At the DFT-LDA level, Al2B4N3As3 (space group Amm2, no. 38) shows a calculated band gap of 0.4 eV.

According to HSE, ordered Hg0.5Zn0.5S0.5Se0.5 (space group P63mc, no. 186) has a calculated band gap of 1.3 eV.